Q: What does HSEsol give for Zr2SeS (space group Imma) (remark: doubtful: it includes the strain energy of another functional's geometry)?
A: The energy of mixing from ZrS and ZrSe in the P4/nmm structure is 20.64 meV/atom.

Task: estimate the r²SCAN result for Zr4SeS3 (space group I4mm) (remark: doubtful).
Answer: energy of mixing from ZrS and ZrSe in the P4/nmm structure 16.48 meV/atom